{"formula": "ordered Hg0.25Zn0.75Se0.5Te0.5", "sg": "P3m1, #156", "xc": "SevenNet-0+D3(BJ) (machine-learned potential)", "bulk elastic modulus [GPa]": 51}
{"formula": "Ir2ZnAl", "sg": "P4/mmm, #123", "xc": "PBEsol", "bulk elastic modulus [GPa]": 243}
{"formula": "TaW4Ti", "sg": "Cmm2, #35", "xc": "EAM (force field)", "bulk elastic modulus [GPa]": 233}
{"formula": "CaLaRhCu", "sg": "Amm2", "xc": "MACE-MPA-0 (machine-learned potential)", "bulk elastic modulus [GPa]": 50}
{"formula": "Hf2N2Se", "sg": "Immm, #71", "xc": "PET-MAD-S 1.6 (machine-learned potential)", "bulk elastic modulus [GPa]": 126}
{"formula": "Sc2Ni2Ga", "sg": "Immm, #71", "xc": "PET-OMat-S (machine-learned potential)", "bulk elastic modulus [GPa]": 109}
{"formula": "CoAlF6", "sg": "R-3, #148", "xc": "PET-OMat-S (machine-learned potential)", "bulk elastic modulus [GPa]": 34}
{"formula": "CsHSe", "sg": "Ama2, #40", "xc": "PET-MAD-S 1.6 (machine-learned potential)", "bulk elastic modulus [GPa]": 10}
{"formula": "Sr4Zr3PbO12", "sg": "Im-3m, #229", "xc": "PBEsol", "bulk elastic modulus [GPa]": 155}
{"formula": "NbIrPb", "sg": "F-43m, #216", "xc": "PBEsol", "bulk elastic modulus [GPa]": 176}
{"formula": "YNbO4", "sg": "F-43m, #216", "xc": "SevenNet-0+D3(BJ) (machine-learned potential)", "bulk elastic modulus [GPa]": 54}
{"formula": "Mg4Pb2Se5S", "sg": "C2/m", "xc": "PBEsol", "bulk elastic modulus [GPa]": 62}